Task: estimate the DFT-r2SCAN result for tetragonal Fe7Al [I4/mmm, no. 139].
Answer: total magnetic moment per atom 2.20 μB per atom